WC gives Al3 La1 Pd1 Pt3 (P2/m) an electronic DOS in a window of about ±0.4 eV centered on the Fermi energy of 0.382 states/eV per atom.